At the hybrid DFT (HSE06) level, La3NAs2 in Immm shows a Debye temperature derived from elastic moduli of 297.4 K.